Simulation summary

compound & symmetry & functional & remark & formation energy per atom [eV/atom] \\
\hline
VMo2CrN4 & P-6m2 & LDA & doubtful: it includes the strain energy of another functional's geometry & -1.07 \\